DFT results

r2SCAN gives an In atom (bonded to 5 O; to 6 O without the defect; 3.67 Å from the defect) at interstitial H (charge -1; as a hydroxyl; nearest metals Ga at 2.4 Å, Ga at 2.4 Å, Zn at 2.5 Å, In at 3.1 Å and In at 3.2 Å) in InGaZnO$_4$ (amorphous, quench rate = 3 K/ps) (remark: such values missed their lab check, which had only other elements; a learned potential made the glass; metals trap two of the electrons, and in HSE06 such forms are almost never as stable as charge +1; includes a lasting rearrangement of the glass) a nuclear quadrupole interaction constant C_Q(¹¹⁵In) of -99 MHz and an EFG asymmetry parameter η of 0.85.